Simulation summary

Crystal; Symmetry; Method; Remark; ΔHf [eV atom⁻¹]
Nb4B2SnS; P-6m2, no. 187; HSE06; -; -0.81
NiGe2 (nickel germanide); Pnnm, no. 58; HSE06; -; -0.13
CuZrSe2 (copper zirconium selenide); P-3m1, no. 164; PET-MAD-S 1.6 (machine-learned potential); -; -0.99
Be2Cd2HgSe5 (beryllium cadmium mercury selenide); R3m, no. 160; r2SCAN; -; -0.61
RbClF; I4/mmm, no. 139; HSE06; -; -1.86
LiBaSb (lithium barium antimonide); P63/mmc, no. 194; HSE06; -; -1.11
Ti2NbTe2; I4/mmm; r2SCAN+D3(BJ); -; -0.63
AlNi4Sb (aluminum nickel antimonide); F-43m, no. 216; HSE06; doubtful: it includes the strain energy of another functional's geometry; -0.05
Ga3P2Sb; P-4m2, no. 115; r2SCAN; -; -0.36
CuGeBiTe; R3m, no. 160; r2SCAN; -; 0.02
intermetallic NbPt2Ni; I-4m2, no. 119; LDA; -; -0.55
CdBe2S2Se; Cmc21, no. 36; PBEsol; -; -0.86
Sn4SSe7; P3m1, no. 156; r2SCAN+rVV10; -; -0.45
NbSn3Se8 (niobium tin selenide); P2/m, no. 10; r2SCAN+D3(BJ); -; -0.54
SrWS4 (strontium tungsten sulfide); I41/a, no. 88; PBEsol; -; -0.97
intermetallic BaLuIn2; P4/mmm, no. 123; r2SCAN; -; -0.53
In3AlAs2P2; P3m1; PBEsol; -; -0.25
TiRhGe; P63/mmc; HSE06; -; -0.90
intermetallic Y3Zn; P4/mmm, no. 123; HSE06; doubtful: it includes the strain energy of another functional's geometry; -0.18
ZnAl4Si (zinc aluminum silicide); I41/amd, no. 141; PBEsol; -; 0.11
Ga2Al2PSb3; Pmm2; r2SCAN; -; -0.30
TiMoSi2 (titanium molybdenum silicide); Immm, no. 71; RPA@r2SCAN; doubtful: it includes the strain energy of another functional's geometry; -0.28
intermetallic TiCoPtCu; F-43m, no. 216; MACE-MPA-0 (machine-learned potential); -; -0.41
intermetallic MnPd; P4/mmm, no. 123; RPA@PBEsol; doubtful: it includes the strain energy of another functional's geometry; -0.40
intermetallic Sr2AgAl; P4/mmm, no. 123; r2SCAN; -; -0.17
AuCuSb (gold copper antimonide); F-43m, no. 216; r2SCAN; -; 0.06
PbCd5S6 (lead cadmium sulfide); R3, no. 146; HSE06; -; -0.70
intermetallic NbRuIrCo; Pmmm, no. 47; LDA; doubtful: it includes the strain energy of another functional's geometry; -0.33
Ga7P6Sb; R3m, no. 160; SevenNet-l3i5 (machine-learned potential); -; -0.35
AlB3N3As; R3m, no. 160; MS-PBEl; -; -0.39
intermetallic SrCa3Ag6In2; R3m, no. 160; WC; doubtful: it includes the strain energy of another functional's geometry; -0.34
CaIrRuSi2 (calcium iridium ruthenium silicide); I-4m2, no. 119; PBEsol; -; -0.87